Simulation summary

Q: What does r2SCAN+rVV10 give for the band of the antisymmetric deformation of CH3 bonded to Ga (mixed with the antisymmetric deformation of CH3 bonded to Ir; 4 modes per cell) at the reacting site after the step GaMe3 → GaMe2* + Me* on bare iridium (111) substrate (1.0 nm² supercell) (remark: such values missed their lab check in r2SCAN+rVV10; the product may have lower forms)?
A: The harmonic wavenumber (intensity-weighted mean) is 1417 cm-1 and the harmonic wavenumber with D in place of H is 1027 cm-1.

Q: What does DFT-HSE06 give for interstitial In in zinc-blende InP [F-43m] (net spin 1 μB at charge +2 and 0 μB at charge +1) (remark: such barriers missed their lab check, and real ones can be far lower)?
A: The classical capture barrier from the configuration-coordinate curves (electron capture at charge +2) is 0.22 eV, the Marcus capture barrier (electron capture at charge +2) is 0.13 eV, the classical capture barrier from the configuration-coordinate curves (hole capture at charge +1) is 0.46 eV and the Marcus capture barrier (hole capture at charge +1) is 0.54 eV.

Task: estimate the DFT-r2SCAN result for the Al-C pair (Al on Si's site and C off-centre on a vacant Ni site) in NiSi [Pnma] (MnP type structure, 96-site supercell, 2.02 Å apart, on lattice sites 2.26 Å apart, sharing 1 host neighbour, C beside 3 Si and 1 Ni).
Answer: change in the relaxation volume on pairing -0.1 Å³, largest displacement of a host atom 0.22 Å, Bader charge of Al 1.94 e, shortest Al-Ni distance 2.38 Å, displacement of Al off the lattice site 0.52 Å and Bader charge of C -2.56 e

Q: What does RPBE at r2SCAN's lattice give for Si_Hf–C_O in orthorhombic HfO2 [Pca2_1] (charge +1, at a 4-fold site of O, C1 symmetry, local vibrational mode: the highest of 4, an asymmetric O-C-Si stretch) (remark: its lab check passed, but had no case like this)?
A: The harmonic wavenumber is 982 cm-1.